Calculated properties

DFT-r2SCAN predicts that Ag5Lu2O6 in #162 has a density of 8.59 g/cm³, an energy above competing phases of 32 meV/atom, a cohesive energy of 4.63 eV/atom and a states at Fermi level of 0.40 per eV per atom.
DFT-PBE gives Ta4B2N3 in #187 a density of 13.99 g/cm³, an energy above competing phases of 119 meV/atom, a cohesive energy of 7.69 eV/atom and a states at Fermi level of 0.34 per eV per atom.
DFT-r2SCAN predicts that Li2MnN in #191 has a density of 3.06 g/cm³, an energy above competing phases of 0 meV/atom, a cohesive energy of 3.30 eV/atom and a states at Fermi level of 0.14 per eV per atom.
r²SCAN+rVV10 predicts that TiMoBr6 in #22 has a density of 4.63 g/cm³, an energy above competing phases of 32 meV/atom and a cohesive energy of 3.57 eV/atom.
r²SCAN+rVV10 gives Ca2CoO2Br2 in #139 a density of 4.34 g/cm³ and a cohesive energy of 4.83 eV/atom.
r²SCAN+U gives Cs2MgNiO4 in #82 a density of 4.64 g/cm³ and an energy above competing phases of 168 meV/atom.
DFT-PBE gives KCdBi in #129 a density of 5.67 g/cm³, an energy above competing phases of 5 meV/atom, a cohesive energy of 1.72 eV/atom and a states at Fermi level of 0.13 per eV per atom.
r²SCAN+rVV10 gives MoSeCl3 in C2/c a density of 3.85 g/cm³, an energy above competing phases of -6 meV/atom and a cohesive energy of 3.55 eV/atom.
r²SCAN+rVV10 gives Cs3Cr4O12 in R3 a density of 4.14 g/cm³, an energy above competing phases of 92 meV/atom and a cohesive energy of 4.76 eV/atom.
DFT-r2SCAN predicts that BaPtH6 in R-3m has a density of 5.79 g/cm³, an energy above competing phases of 75 meV/atom and a cohesive energy of 3.19 eV/atom.
DFT-r2SCAN gives ScBeAlC2 in #156 a density of 3.37 g/cm³ and a cohesive energy of 5.87 eV/atom.
r²SCAN+U gives KInCr2F6 in #97 a density of 4.11 g/cm³ and an energy above competing phases of 89 meV/atom.